Crystal, Space group, Method, Result
Cs3SrV2F9, P-3m1, r²SCAN+U, field gradient Vzz (Sr) -1.49 ×10²¹ V/m²; field gradient's asymmetry (Sr) 0.00; quadrupole coupling size (Sr) 11.0 MHz; highest NQR line (Sr) 1.83 MHz; field gradient Vzz (V) 0.032 ×10²¹ V/m²; field gradient's asymmetry (V) 0.00
NaCrPu2N4, Cmcm, DFT (r2SCAN), resistivity times mean free path along worst axis 118 ×10⁻¹⁶ Ω m²; spin polarisation of current 100 %